Task: estimate the PBEsol+D3(BJ) result for elpasolite Cs2NaBiF6 [Fm-3m, cubic].
Answer: electron effective mass m* 1.52 m₀

Q: What does SevenNet-l3i5 (machine-learned potential) give for Ca<sub>3</sub>In<sub>2</sub> [P4/mbm, #127]?
A: The lowest zone-center optical phonon frequency (negative if imaginary) is 52.41 1/cm.